r²SCAN run on CaLaAgZn (F-43m) finished: mean atoms-in-molecules (AIM) basin volume for Ca = 15.2 Å^3, mean atoms-in-molecules (AIM) basin volume for La = 25.6 Å^3, mean atoms-in-molecules (AIM) basin volume for Ag = 32.9 Å^3, mean atoms-in-molecules (AIM) basin volume for Zn = 30.0 Å^3
r²SCAN run on La2Ni4ZnGe3 (P-4m2) finished: mean atoms-in-molecules (AIM) basin volume for La = 20.6 Å^3, mean atoms-in-molecules (AIM) basin volume for Ni = 14.9 Å^3, mean atoms-in-molecules (AIM) basin volume for Zn = 14.4 Å^3, mean atoms-in-molecules (AIM) basin volume for Ge = 18.3 Å^3